Simulation summary

Compound	Functional	Remark	Result
CH₃OH* → CH₃* + OH* on Ru(0001)	r²SCAN+rVV10//rev-vdW-DF2	the same calculation in rev-vdW-DF2 missed its lab check	E_a from the adsorbed reactant 1.83 eV; E_a,app (from the gas-phase reactant) 0.91 eV
a single Ir adatom on two layers of pseudomorphic Ir on Rh(111)	transition-state theory on r²SCAN+rVV10 with PBEsol's prefactor	not checked against measurements; the program warned about an electronic state; functionals disagree on its spin; the slab's magnetism may be an artefact; the added element's arrangement is assumed	rate constant k_hop(25 °C) per path, easiest direction 1.2e+07 s⁻¹; rate constant k_hop(100 °C) per path, easiest direction 1.4e+08 s⁻¹; rate constant k_hop(250 °C) per path, easiest direction 2.2e+09 s⁻¹; rate constant k_hop(400 °C) per path, easiest direction 1e+10 s⁻¹